Relaxed structures from a DFT study of interstitial H near the interface of SiO2 on Si(111)

They can include metastable forms and reference structures, such as a clean host or a free molecule. Learned potentials proposed many of the starting structures, and made any amorphous part.

A periodic cell (H7O85Si182, charge +1), relaxed in r2SCAN:
274
Lattice="11.5491 0 0 0 13.3358 0 -0.2515 0.7446 30.4363" pbc="T T T"
Si 7.617 0.195 0.647
Si 9.545 3.624 0.559
Si 11.443 0.281 0.691
Si 1.955 3.45 0.736
Si 0.03 6.901 0.725
Si 3.75 6.933 0.733
Si 1.857 10.277 0.708
Si 5.607 10.335 0.681
Si 9.591 10.263 0.658
Si 3.784 0.389 0.777
Si 5.677 3.601 0.803
Si 7.614 6.853 0.837
Si 7.593 9.169 1.332
Si 7.647 2.461 1.38
Si 11.46 2.507 1.435
Si 1.854 12.52 1.427
Si 1.894 5.718 1.478
Si 9.609 5.809 1.473
Si 11.496 9.139 1.474
Si 3.755 9.154 1.511
Si 5.676 12.523 1.501
Si 9.548 12.47 1.474
Si 5.657 5.817 1.569
Si 3.825 2.504 1.741
Si 7.625 9.163 3.737
Si 7.653 2.474 3.771
Si 11.48 2.498 3.811
Si 1.879 5.779 3.841
Si 9.593 5.808 3.828
Si 11.487 9.146 3.826
Si 1.859 12.501 3.802
Si 9.559 12.481 3.827
Si 5.691 5.825 3.9
Si 3.782 9.156 3.856
Si 5.7 12.501 3.854
Si 3.804 2.495 4.03
Si 1.837 1.369 4.643
Si 9.563 1.373 4.599
Si 7.647 4.7 4.582
Si 11.496 4.701 4.637
Si 1.858 8.02 4.603
Si 9.543 8.046 4.58
Si 5.721 8.063 4.618
Si 3.77 11.387 4.626
Si 7.63 11.365 4.595
Si 11.489 11.375 4.601
Si 5.752 1.371 4.665
Si 3.786 4.726 4.718
Si 7.652 4.711 6.942
Si 1.854 1.37 6.998
Si 5.744 1.369 7.01
Si 9.568 1.376 6.961
Si -0.05 4.711 6.985
Si 3.795 4.723 7.045
Si 1.869 8.035 6.96
Si 9.56 8.045 6.953
Si 5.727 8.059 6.976
Si -0.056 11.376 6.96
Si 3.785 11.384 6.988
Si 7.646 11.367 6.96
Si 9.565 3.602 7.738
Si 7.659 0.247 7.765
Si 3.794 0.271 7.779
Si 11.479 0.256 7.764
Si 1.862 3.597 7.778
Si 5.739 3.604 7.756
Si -0.058 6.94 7.751
Si 7.641 6.93 7.753
Si 3.798 6.953 7.774
Si 1.857 10.254 7.751
Si 5.717 10.277 7.766
Si 9.571 10.264 7.754
Si -0.058 0.263 10.117
Si 3.801 0.276 10.147
Si 7.659 0.251 10.118
Si 1.871 3.605 10.123
Si 5.751 3.604 10.101
Si 9.57 3.612 10.085
Si -0.039 6.942 10.113
Si 3.803 6.945 10.125
Si 7.648 6.932 10.119
Si 1.859 10.25 10.11
Si 5.727 10.277 10.125
Si 9.586 10.269 10.122
Si -0.073 2.497 10.87
Si 3.817 2.528 10.883
Si 7.669 2.476 10.877
Si 1.884 5.825 10.91
Si 5.715 5.816 10.906
Si 9.585 5.834 10.88
Si -0.06 9.147 10.946
Si 3.795 9.166 10.898
Si 7.658 9.161 10.894
Si 1.862 12.468 10.884
Si 5.73 12.492 10.925
Si 9.575 12.489 10.922
Si -0.066 2.506 13.21
Si 7.688 2.474 13.223
Si 3.834 2.561 13.23
Si 9.607 5.835 13.229
Si 3.791 9.17 13.248
Si 1.86 12.461 13.235
Si 1.899 5.822 13.274
Si 5.711 5.789 13.271
Si -0.063 9.138 13.327
Si 7.686 9.153 13.255
Si 5.733 12.506 13.292
Si 9.597 12.517 13.285
Si 1.897 1.395 13.828
Si 7.691 4.702 13.946
Si 5.734 8.043 13.942
Si 5.737 1.424 14.001
Si -0.033 4.713 14.032
Si 7.678 11.377 14.046
Si 9.596 1.403 14.107
Si 1.896 8.035 14.063
Si 9.549 8.012 14.134
Si -0.072 11.367 14.098
Si 3.794 11.383 14.058
Si 3.784 4.743 14.2
Si 1.861 1.449 16.104
Si 5.692 1.444 16.335
Si 7.718 4.631 16.263
Si 5.747 7.898 16.287
Si -0.027 4.746 16.384
Si 1.902 8.055 16.416
Si 3.542 11.537 16.398
Si 7.852 11.46 16.43
Si 9.614 1.431 16.504
Si 9.507 7.944 16.531
Si 11.411 11.377 16.475
Si 3.777 4.768 16.659
Si 6.09 10.093 16.825
Si 3.718 13.746 17.025
Si 0.063 13.646 17.081
Si 1.791 3.511 17.189
Si 5.8 3.655 17.169
Si 7.531 6.73 17.219
Si -0.018 6.942 17.193
Si 1.753 10.262 17.167
Si 7.597 13.715 17.155
Si 9.635 3.676 17.263
Si 9.581 10.142 17.332
O 4.782 10.865 17.311
Si 3.836 7.089 17.407
H 3.696 13.749 18.506
O 0.556 0.464 18.65
O 7.377 0.502 18.774
O 1.498 3.017 18.753
O 6.132 3.846 18.779
O 6.936 6.426 18.752
O 1.822 10.151 18.798
O 9.723 3.862 18.906
O 4.083 7.452 19.011
O 9.506 9.96 18.975
H 4.875 9.804 19.413
Si 0.073 6.827 19.529
Si 1.177 1.649 19.571
Si 6.552 5.128 19.692
H 1.119 5.872 19.958
O 10.143 6.27 19.993
O 0.399 8.312 20.14
Si 4.358 8.636 20.135
O 7.891 11.651 20.066
Si 7.984 13.26 20.144
Si 9.498 4.789 20.234
Si 1.515 9.492 20.242
O 2.515 1.111 20.289
O 9.508 13.752 20.3
Si 8.819 10.367 20.391
O 7.907 4.818 20.512
O 0.075 1.901 20.716
O 5.292 5.345 20.692
O 2.922 8.94 20.823
O 7.877 9.209 21.008
O 0.988 10.688 21.172
O 5.444 8.373 21.332
Si 10.571 0.894 21.422
O 7.177 13.801 21.393
O 4.755 1.404 21.545
O 10.192 4.203 21.547
O 9.932 10.727 21.485
Si 3.158 1.475 21.719
Si 11.332 11.298 22.042
O 11.309 12.909 21.974
Si 6.679 9.115 22.11
O 2.707 2.972 22.155
Si 5.166 5.49 22.308
Si 6.011 0.871 22.397
O 9.909 1.798 22.597
O 1.326 6.812 22.615
O 6.294 10.601 22.616
O 6.612 6.092 22.69
O 3.887 6.395 22.753
Si 10.413 3.328 22.88
O 2.642 13.773 22.857
H 0.552 7.215 23.015
O 5.106 4.085 23.104
O 0.402 3.294 23.28
O 5.546 12.958 23.278
O 6.597 1.985 23.39
O 7.145 8.392 23.496
Si 1.968 3.361 23.554
Si 2.506 6.327 23.622
O -0.03 10.818 23.556
Si 6.022 11.557 23.89
Si 7.019 6.87 24.035
O 9.693 4.011 24.134
O 2.368 4.799 24.098
Si 5.99 3.249 24.167
Si 2.272 0.693 24.426
O 8.418 6.309 24.645
O 2.375 2.281 24.684
O 0.746 13.597 24.679
O 7.222 4.039 24.814
O 4.807 11.026 24.804
O 7.321 11.76 24.848
O 2.279 10.87 24.932
H 9.854 13.085 24.868
O 2.374 7.151 25.016
Si 0.698 10.572 24.968
Si 8.639 4.747 25.081
O 5.776 6.596 25.06
O 0.565 9.01 25.301
O 5.034 2.816 25.39
O 3.307 13.225 25.367
Si 3.53 11.636 25.587
Si 11.098 13.06 25.633
Si 1.467 7.934 26.1
O -0.001 11.546 26.051
Si 7.531 11.981 26.444
O 9.088 4.648 26.628
Si 5.722 6.258 26.651
O 7.514 13.549 26.829
Si 5.091 3.239 26.95
O 8.932 11.297 26.887
O 10.934 13.971 26.944
O 5.802 4.696 27.044
O 0.345 7.12 26.964
O 7.03 7.034 27.153
O 2.472 8.599 27.186
O 3.742 11.408 27.177
O 4.351 6.786 27.287
O 6.352 11.259 27.251
O 3.626 3.315 27.596
O 5.915 2.122 27.763
O 8.486 2.409 27.828
O 10.938 3.153 27.808
O 10.628 9.37 27.785
O 1.562 1.755 27.915
Si 9.423 3.707 27.904
Si 7.306 1.342 27.968
Si -0.038 1.655 28.04
Si 3.756 8.081 28.026
O 4.902 9.213 28.04
Si 5.013 10.822 28
O 9.464 7.049 28.088
Si 10.904 7.782 28.071
Si 9.309 10.274 28.081
Si 7.966 7.628 28.291
O 8.066 9.241 28.256
Si 2.681 2.622 28.693
O 9.228 4.444 29.337
O 9.479 11.114 29.449
O 7.33 14.032 29.448
O 11.081 1.074 29.485
O 0.013 7.612 29.53
O 3.358 7.688 29.53
O 5.067 11.359 29.514
O 3.514 1.567 29.613
O 1.973 3.798 29.579
O 7.272 7.212 29.673
H 1.625 10.978 29.652
H 5.261 4.368 29.759

A periodic cell (H7O85Si182, charge +1), relaxed in r2SCAN:
274
Lattice="11.5491 0 0 0 13.3358 0 -0.2515 0.7446 30.4363" pbc="T T T"
Si 7.61 0.198 0.648
Si 9.539 3.626 0.56
Si 11.437 0.283 0.693
Si 1.951 3.451 0.733
Si 0.027 6.9 0.731
Si 3.749 6.933 0.739
Si 1.851 10.276 0.711
Si 5.605 10.334 0.686
Si 9.586 10.261 0.664
Si 3.777 0.389 0.773
Si 5.67 3.599 0.807
Si 7.611 6.852 0.839
Si 7.588 9.167 1.338
Si 7.642 2.462 1.384
Si 11.455 2.509 1.436
Si 1.847 12.52 1.428
Si 1.892 5.716 1.482
Si 9.605 5.808 1.478
Si 11.49 9.138 1.48
Si 3.75 9.155 1.515
Si 5.669 12.524 1.5
Si 9.54 12.471 1.474
Si 5.655 5.815 1.574
Si 3.816 2.5 1.742
Si 7.616 9.159 3.743
Si 7.644 2.472 3.777
Si 11.47 2.495 3.813
Si 1.871 5.774 3.846
Si 9.584 5.805 3.834
Si 11.477 9.143 3.832
Si 1.848 12.499 3.804
Si 9.547 12.48 3.828
Si 5.683 5.821 3.906
Si 3.773 9.154 3.861
Si 5.689 12.5 3.855
Si 3.791 2.489 4.033
Si 9.553 1.37 4.604
Si 7.64 4.697 4.592
Si 11.486 4.696 4.643
Si 1.849 8.016 4.606
Si 9.533 8.043 4.587
Si 5.711 8.059 4.623
Si 3.759 11.384 4.629
Si 7.619 11.364 4.596
Si 11.477 11.373 4.603
Si 1.824 1.364 4.651
Si 5.742 1.369 4.668
Si 3.777 4.72 4.722
Si 1.836 1.362 7.009
Si 5.73 1.365 7.013
Si 9.555 1.371 6.967
Si 3.782 4.714 7.049
Si 7.642 4.706 6.955
Si 11.487 4.704 6.992
Si 1.856 8.028 6.962
Si 9.546 8.041 6.961
Si 5.715 8.054 6.981
Si 3.771 11.38 6.99
Si 7.632 11.363 6.961
Si 11.476 11.373 6.963
Si 1.84 10.25 7.748
Si 7.644 0.242 7.768
Si 11.459 0.247 7.781
Si 3.78 0.266 7.782
Si 1.849 3.589 7.787
Si 5.727 3.598 7.764
Si 9.554 3.595 7.752
Si 3.784 6.944 7.774
Si 7.627 6.927 7.765
Si 11.477 6.933 7.755
Si 5.704 10.273 7.768
Si 9.555 10.261 7.76
Si 11.459 0.249 10.14
Si 3.783 0.269 10.15
Si 1.856 3.594 10.134
Si 5.737 3.598 10.11
Si 9.558 3.602 10.102
Si -0.056 6.934 10.116
Si 3.787 6.933 10.122
Si 7.631 6.931 10.133
Si 1.837 10.244 10.104
Si 5.711 10.271 10.127
Si 9.562 10.267 10.128
Si 7.64 13.582 10.12
Si -0.084 2.483 10.891
Si 3.805 2.518 10.892
Si 7.652 2.468 10.889
Si 1.868 5.816 10.914
Si 5.698 5.809 10.915
Si 9.569 5.827 10.887
Si -0.083 9.14 10.942
Si 3.772 9.158 10.879
Si 7.639 9.162 10.911
Si 1.844 12.461 10.883
Si 5.713 12.487 10.929
Si 9.536 12.479 10.956
Si -0.075 2.487 13.235
Si 3.822 2.546 13.24
Si 7.67 2.466 13.238
Si 9.59 5.831 13.237
Si 3.767 9.155 13.22
Si 1.834 12.45 13.23
Si 1.884 5.813 13.278
Si 5.695 5.794 13.279
Si -0.093 9.132 13.32
Si 7.653 9.164 13.275
Si 5.714 12.496 13.295
Si 9.524 12.495 13.33
Si 1.893 1.374 13.852
Si 7.671 4.698 13.947
Si 5.703 8.049 13.945
Si 5.722 1.41 14.025
Si -0.049 4.702 14.033
Si 3.776 11.364 14.014
Si 9.577 1.392 14.125
Si 1.87 8.033 14.05
Si 9.52 8.011 14.137
Si -0.11 11.367 14.071
Si 3.773 4.731 14.198
Si 7.605 11.359 14.156
Si 1.929 1.351 16.137
Si 7.7 4.659 16.263
Si 5.706 8.013 16.27
Si 5.716 1.426 16.367
Si -0.017 4.709 16.382
Si 1.875 8.039 16.405
Si 3.72 11.37 16.366
Si 11.384 11.365 16.431
Si 9.611 1.416 16.521
Si 9.487 7.944 16.538
Si 7.606 11.359 16.579
Si 3.775 4.731 16.656
Si 5.598 10.19 17.105
Si 1.77 10.269 17.104
Si 0.067 13.621 17.074
Si 3.804 13.603 17.053
Si 1.81 3.451 17.179
Si 5.809 3.649 17.183
Si 7.469 6.786 17.187
Si -0.034 6.921 17.186
Si 7.608 13.664 17.175
Si 9.62 3.684 17.263
Si 3.843 7.063 17.3
Si 9.513 10.155 17.326
H 3.76 13.617 18.535
O 6.912 6.481 18.738
O 1.711 10.308 18.742
O 0.54 13.766 18.655
O 7.395 0.5 18.805
O 1.508 2.984 18.751
O 6.159 3.875 18.791
O 9.73 3.916 18.904
O 4.156 7.537 18.904
O 5.327 9.915 18.98
O 9.552 9.961 18.983
Si 0.164 6.828 19.514
H 5.881 10.531 19.497
Si 1.167 1.619 19.562
Si 6.569 5.177 19.677
H 1.205 5.852 19.911
O 10.243 6.298 20.048
Si 4.499 8.687 19.972
O 0.6 8.3 20.112
O 7.855 11.607 20.065
Si 9.528 4.838 20.236
Si 1.59 9.584 20.17
Si 7.989 13.231 20.162
O 2.498 1.07 20.29
Si 8.883 10.378 20.392
O 9.522 13.67 20.352
O 7.933 4.916 20.499
O 3.13 9.229 20.592
O 0.058 1.901 20.696
O 5.302 5.401 20.676
O 7.985 9.218 21.074
O 5.54 8.51 21.189
O 1.062 10.677 21.215
Si 10.592 0.882 21.435
O 7.177 13.75 21.418
O 4.755 1.376 21.522
O 10.173 4.197 21.55
O 9.993 10.802 21.457
Si 3.157 1.455 21.707
O -0.154 12.934 21.989
O 2.714 2.958 22.127
Si 6.744 9.159 22.119
Si -0.15 11.322 22.05
Si 5.175 5.524 22.291
Si 6.009 0.875 22.396
O 9.92 1.789 22.602
O 1.375 6.908 22.595
O 6.324 10.642 22.603
O 6.616 6.137 22.675
O 3.914 6.454 22.743
Si 10.414 3.326 22.878
O 2.656 13.77 22.867
H 0.601 7.313 22.992
O 5.107 4.12 23.084
O 0.408 3.298 23.259
O 5.549 12.984 23.311
O 6.593 2.019 23.352
Si 1.976 3.369 23.52
O 7.113 8.416 23.513
Si 2.526 6.363 23.605
O -0.015 10.827 23.563
Si 6.037 11.579 23.901
O 2.373 4.822 24.025
Si 7.017 6.882 24.04
Si 5.988 3.275 24.145
O 9.702 4.01 24.139
Si 2.288 0.71 24.433
O 8.424 6.323 24.631
O 2.39 2.304 24.664
O 0.765 13.617 24.701
O 7.224 4.063 24.788
O 4.819 11.031 24.797
O 2.296 10.884 24.929
O 7.339 11.762 24.851
H 9.876 13.08 24.86
O 2.384 7.143 25.023
Si 0.716 10.58 24.976
Si 8.645 4.758 25.073
O 5.78 6.594 25.062
O 0.587 9.016 25.3
O 5.035 2.835 25.366
O 3.325 13.24 25.373
Si 3.546 11.649 25.588
Si 11.112 13.066 25.64
Si 1.478 7.935 26.106
O 0.018 11.554 26.059
Si 7.547 11.982 26.451
O 9.08 4.659 26.622
Si 5.729 6.253 26.656
O 7.53 13.55 26.829
Si 5.087 3.236 26.935
O 8.947 11.296 26.888
O 10.924 13.975 26.948
O 5.805 4.689 27.039
O 0.353 7.124 26.964
O 7.041 7.025 27.151
O 2.484 8.599 27.187
O 6.364 11.26 27.25
O 3.758 11.412 27.174
O 4.36 6.783 27.292
O 3.622 3.311 27.582
O 5.905 2.107 27.735
O 8.47 2.425 27.819
O 10.927 3.159 27.803
O 10.637 9.37 27.787
O 1.554 1.764 27.909
Si 9.414 3.718 27.901
Si 7.303 1.345 27.964
Si -0.045 1.663 28.042
Si 3.767 8.081 28.032
O 4.914 9.213 28.033
Si 5.026 10.822 28.002
O 9.471 7.048 28.087
Si 10.911 7.782 28.076
Si 9.316 10.271 28.084
O 8.072 9.238 28.245
Si 7.973 7.625 28.291
Si 2.678 2.625 28.688
O 9.22 4.45 29.335
O 7.322 14.044 29.445
O 11.075 1.083 29.486
O 0.017 7.61 29.534
O 3.367 7.692 29.533
O 9.476 11.109 29.453
O 5.075 11.355 29.514
O 3.508 1.569 29.607
O 1.974 3.804 29.573
O 7.273 7.215 29.671
H 1.618 10.974 29.655
H 5.252 4.364 29.762

A periodic cell (H7O85Si182, charge -1), relaxed in r2SCAN:
274
Lattice="11.5491 0 0 0 13.3358 0 -0.2515 0.7446 30.4363" pbc="T T T"
Si 9.53 3.621 0.542
Si 7.591 0.18 0.63
Si 11.426 0.275 0.663
Si 1.953 3.442 0.726
Si 0.022 6.882 0.719
Si 3.749 6.928 0.725
Si 9.579 10.248 0.672
Si 1.846 10.265 0.711
Si 5.594 10.329 0.689
Si 3.772 0.378 0.772
Si 5.665 3.589 0.799
Si 7.617 6.843 0.829
Si 7.579 9.157 1.338
Si 7.637 2.448 1.37
Si 11.449 2.5 1.416
Si 1.836 12.513 1.418
Si 1.893 5.709 1.474
Si 9.603 5.796 1.482
Si 3.744 9.144 1.519
Si 11.486 9.121 1.477
Si 5.661 12.514 1.512
Si 9.531 12.466 1.461
Si 5.656 5.808 1.562
Si 3.813 2.49 1.743
Si 7.611 9.15 3.742
Si 7.641 2.463 3.766
Si 11.467 2.487 3.799
Si 1.87 5.767 3.839
Si 9.583 5.796 3.835
Si 11.475 9.132 3.829
Si 1.841 12.491 3.797
Si 9.542 12.475 3.818
Si 5.682 5.814 3.896
Si 3.768 9.145 3.862
Si 5.684 12.491 3.862
Si 3.788 2.48 4.032
Si 1.819 1.357 4.649
Si 9.55 1.364 4.601
Si 7.636 4.688 4.589
Si 11.486 4.686 4.64
Si 1.845 8.007 4.61
Si 9.53 8.036 4.588
Si 5.707 8.05 4.625
Si 3.752 11.377 4.631
Si 7.616 11.356 4.597
Si 11.471 11.365 4.599
Si 5.74 1.362 4.67
Si 3.776 4.713 4.719
Si 1.832 1.355 7.009
Si 5.729 1.359 7.014
Si 9.552 1.365 6.966
Si 3.782 4.709 7.047
Si 7.64 4.701 6.952
Si 11.486 4.696 6.991
Si 1.853 8.021 6.965
Si 5.712 8.048 6.983
Si 9.544 8.037 6.962
Si 3.766 11.372 6.992
Si 7.63 11.357 6.963
Si 11.472 11.366 6.961
Si 7.643 0.236 7.774
Si 11.454 0.24 7.785
Si 3.778 0.259 7.786
Si 1.849 3.583 7.789
Si 5.727 3.592 7.766
Si 9.552 3.59 7.754
Si 3.782 6.938 7.779
Si 7.625 6.923 7.769
Si 11.474 6.927 7.759
Si 1.835 10.243 7.754
Si 5.701 10.267 7.773
Si 9.552 10.255 7.768
Si 1.857 3.59 10.136
Si 5.739 3.594 10.111
Si 9.557 3.599 10.105
Si -0.059 6.932 10.121
Si 3.786 6.931 10.126
Si 7.629 6.931 10.137
Si 1.833 10.238 10.11
Si 5.709 10.267 10.133
Si 9.56 10.262 10.137
Si 7.638 13.574 10.128
Si 11.455 13.577 10.146
Si 3.782 0.261 10.154
Si -0.085 2.479 10.891
Si 3.807 2.511 10.894
Si 7.653 2.462 10.897
Si 1.866 5.814 10.918
Si 5.699 5.805 10.917
Si 9.566 5.827 10.894
Si 3.77 9.154 10.89
Si 7.637 9.161 10.928
Si 1.841 12.455 10.891
Si 5.711 12.481 10.942
Si -0.086 9.137 10.959
Si 9.532 12.473 10.973
Si -0.074 2.484 13.234
Si 3.83 2.54 13.24
Si 7.674 2.46 13.248
Si 9.585 5.837 13.243
Si 3.767 9.154 13.232
Si 1.836 12.442 13.238
Si 1.882 5.816 13.281
Si 5.697 5.797 13.277
Si -0.096 9.132 13.341
Si 7.646 9.169 13.294
Si 5.712 12.485 13.31
Si 9.51 12.484 13.35
Si 1.897 1.371 13.844
Si 5.726 1.4 14.036
Si -0.053 4.702 14.027
Si 7.671 4.695 13.95
Si 5.701 8.044 13.962
Si 3.771 11.358 14.043
Si 9.585 1.385 14.132
Si 1.871 8.033 14.07
Si -0.113 11.372 14.091
Si 3.777 4.728 14.186
Si 9.513 8.015 14.163
Si 7.593 11.357 14.21
Si 1.946 1.352 16.125
Si 7.701 4.659 16.265
Si 5.698 8.046 16.278
Si 5.728 1.406 16.38
Si -0.022 4.716 16.372
Si 1.883 8.035 16.427
Si 3.741 11.348 16.393
Si 9.623 1.404 16.525
Si 11.38 11.371 16.452
Si 3.784 4.738 16.628
Si 9.475 7.955 16.569
Si 7.548 11.342 16.635
Si 1.823 3.467 17.137
Si 1.769 10.274 17.12
Si 0.096 13.633 17.086
Si 3.806 13.589 17.05
Si 5.806 3.635 17.164
Si 7.441 6.786 17.188
Si -0.04 6.922 17.188
Si 7.625 13.653 17.205
Si 9.621 3.673 17.254
Si 3.86 7.05 17.321
Si 5.558 10.157 17.297
Si 9.488 10.184 17.345
H 3.751 13.63 18.529
O 0.626 0.478 18.641
O 1.534 3.039 18.713
O 6.883 6.457 18.727
O 7.467 0.573 18.813
O 6.145 3.863 18.765
O 1.656 10.302 18.751
O 9.73 3.902 18.889
O 4.146 7.426 18.922
O 5.242 9.833 18.899
O 9.536 10.018 18.99
Si 0.164 6.802 19.521
Si 1.246 1.675 19.553
Si 6.539 5.155 19.676
H 1.206 5.821 19.899
Si 4.549 8.71 19.877
O 10.248 6.262 20.053
O 0.595 8.274 20.105
Si 9.512 4.809 20.232
Si 1.619 9.541 20.171
O 7.965 11.752 20.164
Si 8.099 13.37 20.2
O 9.686 13.728 20.222
O 2.593 1.175 20.265
Si 8.886 10.457 20.415
O 7.92 4.907 20.471
O 3.142 9.156 20.536
O 0.158 1.951 20.701
O 5.276 5.337 20.677
O 5.548 8.479 21.145
O 7.982 9.287 21.059
H 5.574 12.982 21.119
O 1.124 10.609 21.259
Si 10.693 0.885 21.382
O 7.529 0.783 21.467
O 10.125 4.148 21.547
O 10.06 10.762 21.462
O 4.778 1.735 21.598
Si 3.209 1.609 21.701
O -0.058 12.916 21.905
Si -0.094 11.312 22.032
Si 6.001 0.726 22.132
O 2.59 3.062 22.117
Si 6.715 9.175 22.066
Si 5.137 5.472 22.295
O 10.053 1.73 22.61
O 1.358 6.9 22.594
O 6.288 10.617 22.641
O 6.592 6.066 22.663
O 3.897 6.451 22.724
O 2.706 13.872 22.833
Si 10.39 3.296 22.885
H 0.563 7.269 22.985
O 5.016 4.115 23.138
O 6.546 1.949 23.267
O 0.353 3.457 23.344
O 7.136 8.373 23.43
O 5.673 13.059 23.425
Si 1.93 3.444 23.546
Si 2.527 6.389 23.602
O 0.016 10.884 23.573
Si 6.055 11.608 23.9
Si 7.001 6.862 23.988
Si 5.941 3.145 24.068
O 9.585 3.906 24.127
O 2.366 4.875 24.104
Si 2.3 0.762 24.387
O 8.377 6.259 24.623
O 0.773 13.635 24.638
O 2.339 2.351 24.668
O 7.119 4.008 24.791
O 4.84 11.073 24.836
H 9.876 13.095 24.832
O 7.371 11.665 24.879
Si 8.541 4.68 25.047
O 5.764 6.649 25.039
O 2.397 7.228 24.997
Si 0.732 10.624 24.983
O 2.316 10.889 24.965
O 4.998 2.75 25.346
O 0.563 9.065 25.329
O 3.296 13.279 25.363
Si 3.561 11.699 25.584
Si 11.125 13.105 25.588
Si 1.481 7.978 26.09
O 0.036 11.607 26.063
Si 7.559 11.966 26.448
O 9.002 4.591 26.607
Si 5.705 6.259 26.611
O 7.541 13.541 26.821
O 10.931 0.694 26.894
Si 5.082 3.218 26.875
O 0.37 7.134 26.948
O 8.966 11.301 26.916
O 5.747 4.696 26.991
O 7.022 6.997 27.157
O 2.47 8.629 27.201
O 3.771 11.479 27.185
O 4.351 6.812 27.273
O 6.394 11.278 27.314
O 3.633 3.286 27.578
O 5.939 2.143 27.724
O 10.929 3.188 27.819
O 10.647 9.364 27.811
O 1.549 1.764 27.926
O 8.515 2.364 27.912
Si 9.396 3.703 27.896
Si 7.3 1.326 27.956
Si -0.053 1.68 28.019
O 9.476 7.032 28.042
Si 3.764 8.105 28.016
O 4.902 9.244 28.035
Si 5.022 10.855 28.001
Si 10.915 7.769 28.055
Si 9.319 10.259 28.088
O 8.081 9.216 28.238
Si 7.977 7.603 28.266
Si 2.69 2.617 28.68
O 9.203 4.467 29.325
O 7.262 14.005 29.439
O 11.061 1.07 29.459
O 0.002 7.572 29.525
O 3.374 7.7 29.524
O 9.471 11.086 29.469
O 5.043 11.363 29.531
O 3.511 1.558 29.611
O 1.997 3.802 29.573
O 7.307 7.199 29.668
H 1.615 10.958 29.655
H 5.243 4.352 29.756
